Calculated properties

Crystal & Symmetry & Method & Result \\
\hline
In1 Li4 Rh2 Tl1 & P-4m2, tetragonal & DFT (r2SCAN) & mean net atomic charge of Li from Bader analysis 0.85 e; mean net atomic charge of Rh from Bader analysis -1.29 e; mean net atomic charge of Tl from Bader analysis -0.59 e; mean net atomic charge of In from Bader analysis -0.23 e \\
Al1 Ge3 Ru4 & P4/mmm, tetragonal & DFT (r2SCAN) & mean net atomic charge of Ru from Bader analysis -0.80 e; mean net atomic charge of Al from Bader analysis 2.05 e; mean net atomic charge of Ge from Bader analysis 0.39 e \\
Br6 Pb1 Sb1 Tl1 & P-31c, trigonal & r2SCAN+rVV10 & avg. Bader vol. (Tl) 32.9 Å^3; avg. Bader vol. (Pb) 25.6 Å^3; avg. Bader vol. (Sb) 20.5 Å^3; avg. Bader vol. (Br) 41.0 Å^3 \\
Fe4 Ir1 Zr1 & F-43m, cubic & DFT (r2SCAN) & spectral reflectance R(λ) at 450 nm 54 %; spectral reflectance R(λ) at 550 nm 58 %; spectral reflectance R(λ) at 633 nm 61 %; spectral reflectance R(λ) at 650 nm 62 % \\